Calculated properties

We ran r²SCAN+rVV10 on rev-vdW-DF2 geometries on an ordered monolayer of the alcohol C4H10O (R-OH → RO* + H*, R = butyl, H* on a surface anion) on clean monoclinic HfO2(-111) (2.29 molecules per nm², 1 per cell) (remark: not checked against measurements) and found that its grafting energy per molecule from the vapour onto the ungrafted surface (favourable when negative) is -2.07 eV. We ran optB88-vdW on rev-vdW-DF2 geometries on an ordered monolayer of the silanetriol C11H26O3Si (O-H* + R-Si(OH)3 → O-Si(OH)2R* + H2O, R = undecyl) on α-Al2O3(0001) (hydroxylated, 15.3 μ-OH/nm²) (3.41 molecules per nm², 2 per cell) (remark: not checked against measurements; the silanes aren't cross-linked) and found that its grafting energy per molecule from the vapour onto the ungrafted surface (favourable when negative) is -1.67 eV. We ran rev-vdW-DF2 on an ordered monolayer of the phosphonic acid C10H6F17O3P (R-PO(OH)2 → RPO3H* + ½ H2, R = 1H,1H,2H,2H-perfluorodecyl) on bare (110)-oriented molybdenum surface (3.58 molecules per nm², 1 per cell) (remark: not checked against measurements) and found that its grafting energy per molecule from the vapour onto the ungrafted surface (favourable when negative) is -3.36 eV, its ΔE_rxn per unit area (vs uncoated surface + gas, negative if exothermic) is -12.0 eV/nm² and its work function of the bare surface is 4.86 eV. When an ordered monolayer of the amine C6H7N (R-NH2 → RNH2*, R = phenyl) on bare Cu2O(111) surface (4.84 molecules per nm², 3 per cell) is calculated with optB88-vdW on rev-vdW-DF2 geometries (remark: not checked against measurements; a non-stoichiometric surface may be more stable; not every molecule is bonded to the surface; includes a rearrangement of the surface), the grafting energy per molecule from the vapour onto the ungrafted surface (favourable when negative) is -1.52 eV.